Calculated properties

DFT (r2SCAN) gives Ni6EuS8 [R-3] a mean Bader basin volume V_Bader of Eu of 19.7 Å^3, a mean Bader basin volume V_Bader of Ni of 10.2 Å^3 and a mean Bader basin volume V_Bader of S of 20.9 Å^3.

DFT (r2SCAN) predicts that CaFeSn3 [I4mm] has a mean Bader basin volume V_Bader of Ca of 16.0 Å^3, a mean Bader basin volume V_Bader of Fe of 17.1 Å^3 and a mean Bader basin volume V_Bader of Sn of 30.3 Å^3.

r²SCAN+rVV10 predicts that MoW3Te4Se4 [P3m1] has a mean Bader basin volume V_Bader of W of 15.3 Å^3, a mean Bader basin volume V_Bader of Mo of 15.5 Å^3, a mean Bader basin volume V_Bader of Te of 28.6 Å^3 and a mean Bader basin volume V_Bader of Se of 25.1 Å^3.

r²SCAN+U predicts that Fe10O11F9 [P1] has a mean Bader basin volume V_Bader of Fe of 7.6 Å^3, a mean Bader basin volume V_Bader of O of 12.8 Å^3 and a mean Bader basin volume V_Bader of F of 12.2 Å^3.

DFT (r2SCAN) predicts that RhNa3F6 [P21/c] has a mean Bader basin volume V_Bader of Na of 8.1 Å^3, a mean Bader basin volume V_Bader of Rh of 11.9 Å^3 and a mean Bader basin volume V_Bader of F of 14.8 Å^3.

DFT (r2SCAN) predicts that Pd4Ca [I4/m] has a mean Bader basin volume V_Bader of Ca of 11.3 Å^3 and a mean Bader basin volume V_Bader of Pd of 18.0 Å^3.

DFT (r2SCAN) gives NiCu3 [Pmmm] a mean Bader basin volume V_Bader of Ni of 11.3 Å^3 and a mean Bader basin volume V_Bader of Cu of 11.1 Å^3.

DFT (r2SCAN) gives Pd6Ge2P [P-62m] a mean Bader basin volume V_Bader of Pd of 15.5 Å^3, a mean Bader basin volume V_Bader of Ge of 13.3 Å^3 and a mean Bader basin volume V_Bader of P of 12.5 Å^3.

DFT (r2SCAN) predicts that In5RhNd [P4/mmm] has a mean Bader basin volume V_Bader of Nd of 21.1 Å^3, a mean Bader basin volume V_Bader of Rh of 21.6 Å^3 and a mean Bader basin volume V_Bader of In of 24.3 Å^3.

r²SCAN+rVV10 gives ReTe2Cl12 [P-1] a mean Bader basin volume V_Bader of Re of 13.3 Å^3, a mean Bader basin volume V_Bader of Te of 18.9 Å^3 and a mean Bader basin volume V_Bader of Cl of 29.4 Å^3.

DFT (r2SCAN) gives Ag3Y3SbS8 [R-3m] a mean Bader basin volume V_Bader of Ag of 19.0 Å^3, a mean Bader basin volume V_Bader of Y of 14.5 Å^3, a mean Bader basin volume V_Bader of Sb of 17.0 Å^3 and a mean Bader basin volume V_Bader of S of 27.6 Å^3.

DFT (r2SCAN) gives CaSrGe4 [Immm] a mean Bader basin volume V_Bader of Sr of 19.8 Å^3, a mean Bader basin volume V_Bader of Ca of 15.2 Å^3 and a mean Bader basin volume V_Bader of Ge of 28.1 Å^3.

DFT (r2SCAN) predicts that Al6GaZn8 [P-3] has a mean Bader basin volume V_Bader of Zn of 17.1 Å^3, a mean Bader basin volume V_Bader of Ga of 21.4 Å^3 and a mean Bader basin volume V_Bader of Al of 13.9 Å^3.

DFT (r2SCAN) gives AuPtLaSi2 [P4/nmm] a mean Bader basin volume V_Bader of La of 20.5 Å^3, a mean Bader basin volume V_Bader of Pt of 24.4 Å^3, a mean Bader basin volume V_Bader of Au of 22.1 Å^3 and a mean Bader basin volume V_Bader of Si of 13.7 Å^3.

DFT (r2SCAN) gives Tl2SeCl2F4 [I4/mmm] a mean Bader basin volume V_Bader of Tl of 30.0 Å^3, a mean Bader basin volume V_Bader of Se of 10.6 Å^3, a mean Bader basin volume V_Bader of Cl of 27.7 Å^3 and a mean Bader basin volume V_Bader of F of 15.3 Å^3.

DFT (r2SCAN) predicts that PdPt2Sn6 [P-3m1] has a mean Bader basin volume V_Bader of Pd of 21.0 Å^3, a mean Bader basin volume V_Bader of Pt of 24.8 Å^3 and a mean Bader basin volume V_Bader of Sn of 22.2 Å^3.

DFT (r2SCAN) predicts that MoTa7 [Pmmm] has a mean Bader basin volume V_Bader of Ta of 17.6 Å^3 and a mean Bader basin volume V_Bader of Mo of 18.5 Å^3.

r²SCAN+rVV10 predicts that Li2RbIBr2 [P21/m] has a mean Bader basin volume V_Bader of Rb of 30.9 Å^3, a mean Bader basin volume V_Bader of Li of 3.8 Å^3, a mean Bader basin volume V_Bader of I of 57.2 Å^3 and a mean Bader basin volume V_Bader of Br of 44.6 Å^3.

DFT (r2SCAN) gives Pd4La2GeP3 [P4mm] a mean Bader basin volume V_Bader of La of 20.5 Å^3, a mean Bader basin volume V_Bader of Pd of 17.6 Å^3, a mean Bader basin volume V_Bader of Ge of 17.0 Å^3 and a mean Bader basin volume V_Bader of P of 17.6 Å^3.

DFT (r2SCAN) gives Au2Ni [I4/mmm] a mean Bader basin volume V_Bader of Ni of 10.6 Å^3 and a mean Bader basin volume V_Bader of Au of 17.7 Å^3.

DFT (r2SCAN) predicts that Sr2Au3Ge [Pmm2] has a mean Bader basin volume V_Bader of Sr of 18.7 Å^3, a mean Bader basin volume V_Bader of Au of 29.3 Å^3 and a mean Bader basin volume V_Bader of Ge of 24.7 Å^3.

DFT (r2SCAN) predicts that In2AuSr [Cmcm] has a mean Bader basin volume V_Bader of Sr of 19.8 Å^3, a mean Bader basin volume V_Bader of Au of 29.0 Å^3 and a mean Bader basin volume V_Bader of In of 26.6 Å^3.

DFT (r2SCAN) predicts that HfInS2 [R-3m] has a mean Bader basin volume V_Bader of In of 33.1 Å^3, a mean Bader basin volume V_Bader of Hf of 12.2 Å^3 and a mean Bader basin volume V_Bader of S of 26.5 Å^3.

DFT (r2SCAN) predicts that Ca12Sr3Ba [P4/mmm] has a mean Bader basin volume V_Bader of Ba of 42.7 Å^3, a mean Bader basin volume V_Bader of Sr of 32.2 Å^3 and a mean Bader basin volume V_Bader of Ca of 50.9 Å^3.

DFT (r2SCAN) predicts that Ir2Sc3Si4 [C2/m] has a mean Bader basin volume V_Bader of Sc of 10.9 Å^3, a mean Bader basin volume V_Bader of Ir of 24.2 Å^3 and a mean Bader basin volume V_Bader of Si of 16.8 Å^3.

DFT (r2SCAN) gives Al20Ti2Y [Fd-3m] a mean Bader basin volume V_Bader of Y of 15.8 Å^3, a mean Bader basin volume V_Bader of Ti of 11.4 Å^3 and a mean Bader basin volume V_Bader of Al of 17.4 Å^3.

DFT (r2SCAN) gives SnInZr6 [P-6m2] a mean Bader basin volume V_Bader of Zr of 20.2 Å^3, a mean Bader basin volume V_Bader of In of 27.6 Å^3 and a mean Bader basin volume V_Bader of Sn of 29.9 Å^3.

DFT (r2SCAN) predicts that In2IrLa6 [P-62m] has a mean Bader basin volume V_Bader of La of 29.1 Å^3, a mean Bader basin volume V_Bader of Ir of 32.4 Å^3 and a mean Bader basin volume V_Bader of In of 41.0 Å^3.

r²SCAN+rVV10 predicts that AgSbBr4 [C2/c] has a mean Bader basin volume V_Bader of Ag of 20.1 Å^3, a mean Bader basin volume V_Bader of Sb of 21.1 Å^3 and a mean Bader basin volume V_Bader of Br of 34.8 Å^3.

DFT (r2SCAN) predicts that Ti2CaO5 [Pmmn] has a mean Bader basin volume V_Bader of Ca of 11.9 Å^3, a mean Bader basin volume V_Bader of Ti of 7.7 Å^3 and a mean Bader basin volume V_Bader of O of 15.1 Å^3.

DFT (r2SCAN) gives PtMgBiO6 [P42nm] a mean Bader basin volume V_Bader of Bi of 13.1 Å^3, a mean Bader basin volume V_Bader of Mg of 4.6 Å^3, a mean Bader basin volume V_Bader of Pt of 11.7 Å^3 and a mean Bader basin volume V_Bader of O of 12.8 Å^3.

r²SCAN+U gives MnAgO3 [P-1] a mean Bader basin volume V_Bader of Ag of 14.6 Å^3, a mean Bader basin volume V_Bader of Mn of 6.7 Å^3 and a mean Bader basin volume V_Bader of O of 11.6 Å^3.